Calculated properties

pristine GaN (10-10) facet, C atom (in CH3AlCl; bonded to 3 H and Al) of reacted AlMe2Cl (split into CH3AlCl (on Ga and N) and CH3 (on Ga)), areal coverage of 1.01 per square nanometer by r²SCAN+rVV10 (remark: other products may be lower) -> bond length C-H 1.09 Å, bond length C-Al 1.94 Å, height above the adsorbate-free surface's top heavy atom 3.1 Å
AlN(0001), with three F for every four top Al atoms, C atom (bonded to H and 2 C) of intact adsorbed acetylacetone (enol), coverage 1.00 per nm² by r²SCAN+rVV10 (remark: the slab has an unscreened polarization field; a bond of the surface opens) -> bond length C-H 1.08 Å, shortest bond length C-C 1.36 Å, longest bond length C-C 1.42 Å, height above the adsorbate-free surface's top heavy atom 1.8 Å
silicon (100) surface in the 2×1 reconstruction with one chlorine atom bonded to each dimer atom, C atom (in CH3Zn; bonded to 3 H and Zn) of reacted ZnMe2 (split into CH3ClZn (with Cl from the slab, with no bond to the surface) and CH3 (on Si)), areal coverage of 0.85 per square nanometer by r²SCAN+rVV10 (remark: other products may be lower) -> bond length C-H 1.09 Å, bond length C-Zn 1.90 Å, height above the adsorbate-free surface's top heavy atom 2.6 Å
clean (111) surface of copper, C atom (in a molecule with no bond to the surface; bonded to 2 H, C and Si) of intact adsorbed Si(nPr)Cl3, areal coverage of 1.14 per square nanometer by r²SCAN+rVV10 (remark: at best metastable, as a reacted form is lower) -> bond length C-H 1.10 Å, bond length C-C 1.53 Å, bond length C-Si 1.84 Å, height above the adsorbate-free surface's top heavy atom 3.4 Å
bare (010) face of beta-Ga2O3, C atom (in C4H12N2Si; bonded to 3 H and N; C-N 1.49 Å; one of 3 alike) of reacted SiH(NMe2)3 (split into C4H12N2Si (on Ga and O), H (on Ga) and C2H6N (on Ga)), areal coverage of 0.73 per square nanometer by r²SCAN+rVV10 (remark: the surface is metastable, as it has a lower form; other products may be lower) -> bond length C-H 1.09 Å, height above the adsorbate-free surface's top heavy atom 2.2 Å
bare NiSi(010), in the setting Pnma, whose b is the shortest axis, C atom (bonded to H and 2 C, and to Si of the surface) of intact adsorbed Ru(EtCp)2, coverage 0.44 per nm² by r²SCAN+rVV10 (remark: the thin slab distorts; the surface is metastable, as it has a lower form; partly dissociated, with a bond stretched by over 18%) -> bond length C-H 1.09 Å, shortest bond length C-C 1.47 Å, longest bond length C-C 1.51 Å, bond length C-Si (to the surface) 1.97 Å, height above the adsorbate-free surface's top heavy atom 1.9 Å
bare β-Si3N4(0001), C atom (in C11H22HfN3; bonded to H, 2 C and Hf; one of 4 alike) of reacted HfCp(NMe2)3 (split into C11H22HfN3 (on N and Si) and H (on N)), coverage 0.67 per nm² by r²SCAN+rVV10 (remark: the surface is metastable, as it has a lower form; other products may be lower) -> bond length C-H 1.08 Å, shortest bond length C-C 1.41 Å, longest bond length C-C 1.43 Å, bond length C-Hf 2.49 Å, height above the adsorbate-free surface's top heavy atom 2.5 Å
uncovered, distorted (100) face of TaN in its cubic phase, C atom (bonded to 2 H and 2 C) of intact adsorbed EtCOOH, areal coverage of 0.65 per square nanometer by r²SCAN+rVV10 (remark: the thin slab distorts; the surface is metastable, as it has a lower form; at best metastable, as a reacted form is lower) -> bond length C-H 1.09 Å, shortest bond length C-C 1.51 Å, longest bond length C-C 1.52 Å, height above the adsorbate-free surface's top heavy atom 2.8 Å
bare anatase TiO2(101), C atom (bonded to 3 H and Si; one of 3 alike) of intact adsorbed SiHMe3, coverage 0.86 per nm² by r²SCAN+rVV10 -> bond length C-H 1.09 Å, bond length C-Si 1.86 Å, height above the adsorbate-free surface's top heavy atom 3.4 Å
α-cristobalite SiO2(101) with 4.9 single silanols per nm², C atom (in a molecule with no bond to the surface; bonded to 3 H and C; one of 3 alike) of intact adsorbed B(OEt)3, coverage 0.61 per nm² by r²SCAN+rVV10 -> bond length C-H 1.09 Å, bond length C-C 1.51 Å, height above the adsorbate-free surface's top heavy atom 1.8 Å
bare Ru(0001), C atom (bonded to H, O and 2 C; one of 4 alike) of intact adsorbed Ti(OiPr)4, coverage 0.63 per nm² by r²SCAN+rVV10 -> bond length C-H 1.12 Å, bond length C-O 1.43 Å, bond length C-C 1.51 Å, height above the adsorbate-free surface's top heavy atom 2.8 Å
hydroxylated monoclinic ZrO2 (-111) facet with 4.5 μ-OH groups per nm², C atom (bonded to 2 H, C and Zn) of intact adsorbed ZnEt2, areal coverage of 0.75 per square nanometer by r²SCAN+rVV10 (remark: a bond of the surface opens) -> bond length C-H 1.10 Å, bond length C-C 1.53 Å, bond length C-Zn 1.99 Å, height above the adsorbate-free surface's top heavy atom 1.5 Å
clean hexagonal 4H-SiC(11-20), surface C atom (bonded to H and 3 Si; level with the adsorbate-free surface's top heavy atom) beside reacted HF (split into F (on Si) and H (on C)), areal coverage of 0.93 per square nanometer by r²SCAN+rVV10 (remark: other products may be lower) -> bond length C-H 1.10 Å, shortest bond length C-Si 1.83 Å, longest bond length C-Si 1.91 Å
clean (-111) face of HfO2 in the monoclinic phase, C atom (bonded to 3 H and C) of intact adsorbed EtCOOH, areal coverage of 0.76 per square nanometer by r²SCAN+rVV10 (remark: at best metastable, as a reacted form is lower; a bond of the surface opens) -> bond length C-H 1.09 Å, bond length C-C 1.52 Å, height above the adsorbate-free surface's top heavy atom 2.8 Å